r²SCAN predicts that the point defect Be_C in 4H-silicon carbide (on the quasi-cubic site of C, net spin 2 μB at charge +2 and 3 μB at charge +1, in a metastable form at charge +2) (remark: it has rearranged away from the named sites; one charge is never the lowest (negative U); such energies were too low in their lab check) has a vertical emission energy if radiative (electron capture at charge +2) of 1.04 eV and a vertical photoionization energy (hole release from charge +2) of 1.57 eV.
r²SCAN+rVV10//rev-vdW-DF2 predicts that CH3CHC(ads) on Mo5Si3(110) with Si termination (remark: the same calculation in rev-vdW-DF2 missed its lab check) has a formation energy (against CH4(g) and H2(g)) of 2.72 eV.
transition-state theory on r²SCAN+rVV10 (no better than guessing on published processes) gives the initial uptake of MoOF4 after the inhibitor aniline (100 Pa; a full layer wherever it stays) on pristine W(110) compared with an amorphous Si3N4 surface carrying 4.3 NH2 and 4.3 NH groups per nm² (precursor at 10 Pa) (remark: this method missed its lab check on sticking probabilities; first steps on ideal surfaces, not a film's selectivity; one patch of a glass that a learned potential made; the slab has a lower form; this approach missed its lab check on selectivity; uptake on W(110) may be too high) a log10 of the uptake rate on W(110) over that on Si3N4 (250 °C) of 0.0, a log10 of the uptake rate on W(110) over that on Si3N4 (400 °C) of 0.0 and a log10 of the uptake rate on W(110) over that on Si3N4 (550 °C) of 0.1.
ωB97M-V/SMD//B3LYP-D4 gives Si–O bond cleavage in SiF3-OSi(OH)3 (a cluster model of SiO2) by H2SO4 in aqueous solution (3 further explicit waters, etchant at 1 mol/L, its parts already together, associative path) (remark: this method missed its lab check; the change with temperature is unreliable) a Gibbs energy barrier at 80 °C (largest rise from the reactants or any minimum reached first) of 70.8 kJ/mol, a log10 of the Eyring rate per bond in s⁻¹ (80 °C, 1 mol/L of preassociated etchant) of 2.4, a Gibbs energy barrier at 160 °C (largest rise from the reactants or any minimum reached first) of 88.8 kJ/mol and a log10 of the Eyring rate per bond in s⁻¹ (160 °C, 1 mol/L of preassociated etchant) of 2.2.
r²SCAN + T-matrix and Boltzmann transport predicts that the point defect Ge_Sb in aluminum antimonide (charge -1, no free-carrier scattering) (remark: this method missed its lab check on dopants that give free carriers; the defect's scattering is probably a little low) has a threshold defect concentration (lowering the lattice thermal conductivity at 300 K by 10%) of 1.4e+19 cm⁻³ and a threshold defect concentration (lowering the lattice thermal conductivity at 300 K by 50%) of 2.7e+20 cm⁻³.
rev-vdW-DF2 gives atomic O adsorbed on Mo(110) precovered with 5.3 C per nm² (1.12 nm² cell) (remark: the surface itself rearranges; the layer rearranges into a lower form than its reference) a shortest bond from adsorbate O to surface Mo of 2.00 Å.
HSE06-D3(BJ)//r²SCAN+rVV10 predicts that the reaction Ge2H6(g) → GeH3* + GeH3* (dissociative adsorption; the two halves go to facing atoms of two dimer rows) at whichever two nearby dimer atoms give the lowest path (bare Ge and bare Ge) on clean Si(001)-(2×1) capped with a single atomic layer of Ge (2.36 nm² cell) (remark: r2SCAN+rVV10 missed its lab check on barriers) has an activation barrier (from the adsorbed state) of 0.61 eV, a transition-state energy (relative to the separated reactants) of -0.20 eV, a reverse barrier of 1.45 eV and an overall barrier (largest rise from any state to a later one) of 0.61 eV.
DD-PBE0 on HSE06 geometries predicts that Al on Si's site next to As on Si's site in alpha-quartz SiO2 (space group P3221) (charge +1, spin 1/2, about C1 symmetry) (remark: HSE06, which gave the structure, may spread the hole too far) has a net spin on all the Al atoms of -0.01 electrons, a net spin on all the As atoms of 0.00 electrons, a net spin on all the O atoms of 1.02 electrons and a net spin on all the Si atoms of -0.01 electrons.
LAK on r²SCAN geometries predicts that an O atom (bonded to 1 Ga and 2 Zn; 3.78 Å from the defect) at an O vacancy (charge +2; the missing O was bonded to 1 Ga and 3 Zn; nearest metals Ga at 2.1 Å, Zn at 2.2 Å, Zn at 2.4 Å, Zn at 3.1 Å and Zn at 3.1 Å) in amorphous Ga-Zn oxide (Ga:Zn = 1:2) (remark: such values missed their lab check; a learned potential made the glass; the sign means little, as η is near 1) has a quadrupole coupling C_Q of ¹⁷O of -4.41 MHz.
rev-vdW-DF2 gives SiMe4 adsorbed on bare Co(0001) (coverage 1.19 per nm², intact) (remark: the same calculation in r2SCAN+rVV10 missed its lab check) an adsorption energy (negative if bound) of -0.40 eV.
HSE06 predicts that V_Si near the HfO2/Si(001) interface (8.5 Å into the Si from interface 1, the upper (001) face of Si against HfO2, at a site bonded to 4 Si) (remark: one site in one model; the defect moves or rebonds away from this site; this method missed its lab check) has an isotropic Si-29 hyperfine coupling of the atom with the most spin (charge state -1) of -274.4 MHz.
harmonic transition-state theory on rev-vdW-DF2 predicts that CH3CCH2(a) → CH2CCH2(a) + H(a) on the Si-terminated (111) face of NiSi2 (remark: this method missed its lab check on barriers) has a log10 of the forward rate constant in s⁻¹ (200 °C) of 2.9, a log10 of the forward rate constant in s⁻¹ (300 °C) of 4.4, a log10 of the forward rate constant in s⁻¹ (400 °C) of 5.5 and a log10 of the backward rate constant in s⁻¹ (300 °C, per site at unit coverages) of 5.1.
ωB97M-V//r²SCAN+rVV10 predicts that the reaction Hf* + 4 F* + 3 CH4(g) → HfF(CH3)3(g) + 3 HF(g) at the added Hf atom (originally bonded to 6 F) on HfF4(100) with a single extra HfF4 formula unit (1.52 nm² cell) (remark: r2SCAN+rVV10 missed its lab check on which materials etch) has an overall reaction energy per atom removed of 9.19 eV.
RPBE predicts that Re lattice-matched in-plane to an Cu(111) substrate (remark: the same calculation in r2SCAN+rVV10 missed its lab check on wetting) has an energy per atom to add monolayer 1 from the unstrained bulk metal (negative if it wets) of 1.03 eV, an energy per atom to add monolayer 2 from the unstrained bulk metal of 0.32 eV, an energy per atom to add monolayer 3 from the unstrained bulk metal of 0.42 eV, a change in surface energy from the first monolayer, against the bulk metal of 2.82 J/m², a binding energy per atom of the first monolayer against free atoms (positive if bound) of 6.02 eV and an energy per atom to bury the first monolayer under the substrate's top layer of -0.07 eV.
a collision-limit estimate on PBE0-D3(BJ) gives the gas-phase reaction TeMeEt → TeMe + Et (remark: not checked against measurements; spin-orbit coupling is treated only roughly) a log10 of an upper bound on the high-pressure rate constant in s⁻¹ (200 °C) of -4.1, a log10 of an upper bound on the high-pressure rate constant in s⁻¹ (300 °C) of -0.1 and a log10 of an upper bound on the high-pressure rate constant in s⁻¹ (400 °C) of 2.6.
r²SCAN+rVV10 predicts that a substrate-free ZrO2 film 8 cation layers thick, cut parallel to the (010) plane of the antipolar Pbca crystal (indexed on a 10.1 × 5.3 × 5.1 Å cell, bare) (remark: not checked against measurements; the k-mesh can miss a band edge) has an electron affinity (from the bulk band edge, mean of both faces) of 4.58 eV.
r²SCAN + harmonic transition-state theory on rescaled RPBE geometries and vibrations predicts that interstitial oxygen diffusion in cubic nickel (space group Fm-3m) (ferromagnetic, under 1 bar each of H2O and H2, as if the solution stayed dilute and no compound formed) (remark: the same calculation in RPBE missed its lab check on diffusivities; this functional tends to overestimate metals' moments) has a log10 of the permeability in atoms/(m s) (100 °C) of -27.0, a log10 of the permeability in atoms/(m s) (400 °C) of -5.8 and a log10 of the permeability in atoms/(m s) (800 °C) of 4.2.
r²SCAN+rVV10 predicts that dichlorobis(cyclopentadienyl)hafnium adsorbed on β-Si3N4(0001) with 6.0 OH and 6.0 NH per nm² (1.50 nm² cell) (remark: the slab has a lower form) has a change in the cell's dipole moment on adsorption (positive if its positive end points outward) of 1.24 e Å, a zero-point correction to the adsorption energy of 0.02 eV and a harmonic entropy of adsorption (250 °C, 1 bar) of -190 J/(mol K).
r²SCAN+rVV10 predicts that a parallel SnSe2-on-ZrSe2 bilayer undergoing a sliding-induced stacking transition from AbC AbC to AbC BcA (sites lettered from the bottom, anions in capitals, strained to a common lattice) (remark: not checked against measurements) has a sliding barrier (out of AbC AbC stacking) of 24.07 meV per unit cell, a sliding barrier per area (out of AbC AbC stacking) of 1.921 meV/Å², a sliding barrier (out of AbC BcA stacking) of 7.58 meV per unit cell and a peak interlayer shear stress (out of AbC AbC stacking) of 377 MPa.
transition-state theory on r²SCAN+rVV10 predicts that the reaction Mo(NMe2)3* + H2 → MoH(NMe2)2* + HNMe2 on amorphous Al2O3 with 7.2 OH per nm², carrying the product of O-H* + Mo(NMe2)4 → O-Mo(NMe2)3* + HNMe2 (1.11 nm² cell, gas at 10 Pa) (remark: not checked against measurements; one patch of a glass that a learned potential made; the path was followed in a higher electronic state; the precursor's own reaction is doubtful; the slab has a lower form) has a Arrhenius activation energy of desorption of the gaseous product (250 °C) of 1.42 eV, a log10 of the prefactor of desorption of the gaseous product in s⁻¹ (250 °C) of 18.4 and a log10 of the rate constant of desorption of the gaseous product in s⁻¹ (250 °C) of 4.7.
HSE06 gives the (O_i + O_i) complex in A-lanthana (in its lowest form at each charge) (remark: not checked against measurements) a change in formation energy at a hydrostatic volume change of -1.5% (charge -2, Fermi level at the valence band top) of 266 meV, a change in formation energy at a hydrostatic volume change of +1.5% (charge -2, Fermi level at the valence band top) of -267 meV, a change in formation energy at -2% biaxial strain in the (001) plane (charge -2, Fermi level at the valence band top) of 437 meV, a change in formation energy at +2% biaxial strain in the (001) plane (charge -2, Fermi level at the valence band top) of -648 meV, a change in formation energy at -1% strain under uniaxial stress along [100] in the most favourable orientation (charge -2, Fermi level at the valence band top) of -40 meV and a change in formation energy at +1% strain under uniaxial stress along [100] in the most favourable orientation (charge -2, Fermi level at the valence band top) of -92 meV.
rev-vdW-DF2 predicts that C5H4Et adsorbed on Rh(111) (1.57 nm² cell) has a work function (2.5 per nm²) of 3.64 eV, a mean Bader charge per adsorbate (2.5 per nm²) of -0.26 e, a work function (3.2 per nm²) of 3.80 eV and a mean Bader charge per adsorbate (3.2 per nm²) of -0.24 e.
RPBE//rev-vdW-DF2 gives the dissociation of SiClI2* into SiClI* and I* on the Si-terminated TiSi(210) surface (lattice parameters b < c < a) (remark: no saddle, as the path falls straight to the products) an energy of the proposed path's top above the adsorbed reactant of 0.08 eV.
r²SCAN gives an O atom (bonded to 3 In and 1 Ga; 3.51 Å from the defect) at an O vacancy (charge +2; the missing O was bonded to 3 In and 1 Zn; nearest metals In at 2.3 Å, In at 2.4 Å, In at 2.4 Å, Zn at 2.7 Å and Ga at 3.6 Å) in non-crystalline In–Ga–Zn oxide with [In]:[Ga]:[Zn] = 4:1:1 (remark: not checked against measurements; a learned potential made the glass; includes a lasting rearrangement of the glass; without the cell's charged background, about 0.2 eV higher per unit of positive charge; with the core hole its sign may differ) an initial-state O 1s binding-energy shift (relative to its element's mean in the defect-free film) of 0.21 eV and an initial-state O 1s binding-energy shift (relative to the same atom without the defect) of 0.18 eV.
r²SCAN + Landauer transport gives interstitial N at the Σ7 (321)[-111] symmetric tilt grain boundary in CsCl-type NiAl (3.26 solute atoms per nm²) (remark: this method missed its lab check on pure metals' clean boundaries; may not be converged) a specific resistance added to the clean boundary's of 0.504 fΩ m², a specific resistance of 1.24 fΩ m², a mean electron reflection probability of 56.5 % and a Landauer conductance per area of 0.4548 ×10¹⁵ S/m².
rev-vdW-DF2//r²SCAN+rVV10 gives the reaction H* + H* → H2(g) (recombinative desorption) at two top atoms that surface each other across a trough (Ga-H and N-H) on otherwise clean GaN(10-10) (1.32 nm² cell) (remark: not checked against measurements) a reaction energy (to the separated products) of 1.29 eV, a reaction energy (to the adsorbed products, before desorption) of 1.18 eV and a desorption energy of the gaseous product of 0.11 eV.
r²SCAN+rVV10 gives a Cl atom (in BCl2; bonded to B; one of 2 alike) of the adsorbed product of the step Si-H* + BCl3 → Si-BCl2* + HCl on Si(100)-(2×1) with the dangling bond of every dimer atom saturated by one H (coverage 0.85 per nm²) (remark: the product may have lower forms) a bond length Cl-B of 1.75 Å and a height above the adsorbate-free surface's top heavy atom of 3.0 Å.
HSE06 predicts that an O vacancy near the interface of SiO2 deposited on the polar faces of GaN (5.9 Å into the amorphous SiO2 from interface 2, the N face, (000-1), of GaN against SiO2, at a site bonded to 2 Si) (remark: one site in one model; includes a wider rearrangement of the stack; not converged with the cell's size; this method missed its lab check) has an effective correlation energy U (charge +1) of -0.84 eV.
r²SCAN on r²SCAN+rVV10 geometries predicts that Al in place of Zr paired with a vacancy of O at the 180° domain wall on (010) in polar orthorhombic (Pca21) ZrO2 (with the tetragonal pattern kept and the polar layers in register, charge +1, defect at (0, 0, 0) and (-0.25, -0.25, 0.25) of the non-polar parent's cell, 3-fold O site, one defect per 54 Å² of wall, wall moving with oxygen staying in its cation tetrahedron) (remark: not checked against measurements; the wall slides freely from some places; no true barrier, as the top lies below an end in this method; uncorrected for its images' field, which can attract the wall) has a barrier for the wall to step through the defect (easier direction) of -0.004 eV and a barrier for the wall to step through the defect (harder direction) of 0.395 eV.
r²SCAN+rVV10 gives an adsorbed F atom on Ge(100)-2×1 with each dimer capped by one OH and one H and all OH groups along one side of the row (coverage 0.78 per nm²) (remark: a bond of the surface opens) a deformation energy of the surface of 1.50 eV, an interaction energy of the deformed adsorbate and surface of -4.90 eV, a nonlocal dispersion term of the adsorption energy of -0.07 eV, a zero-point energy change on adsorption of 0.05 eV and a highest harmonic wavenumber of the adsorbate of 563 cm-1.
rev-vdW-DF2 gives Ti(C2H5)F3(ads) → Ti(C2H4)F3(ads) + H(ads) on Al-terminated γ-TiAl(110) (remark: this method missed its lab check; the barrier may be too low, as DFT didn't follow the whole path) an activation barrier from the adsorbed reactant of 0.74 eV.
r²SCAN gives the (N_O + V_In) complex in monoclinic IGZO (space group P2/m) (Ga and Zn ordered in rows, charge +2, on the In site with 6 O at 2.15 to 2.21 Å and the O site with 1 Ga at 1.94 Å and 3 In at 2.21 to 2.23 Å) (remark: such values missed their lab check) an initial-state O 1s binding-energy shift from the perfect crystal (one atom 1.5 Å from the defect's centre) of 3.48 eV, an initial-state O 1s binding-energy shift from the perfect crystal (one atom 1.9 Å from the defect's centre) of 3.31 eV, an initial-state O 1s binding-energy shift from the perfect crystal (one atom 2.7 Å from the defect's centre) of -0.38 eV, an initial-state O 1s binding-energy shift from the perfect crystal (one atom 2.8 Å from the defect's centre, the lower in value of 2 sorts there) of -0.70 eV, an initial-state O 1s binding-energy shift from the perfect crystal (one atom 2.8 Å from the defect's centre, the higher in value of 2 sorts there) of 0.80 eV and an initial-state O 1s binding-energy shift from the perfect crystal (one atom 3.1 Å from the defect's centre) of 1.08 eV.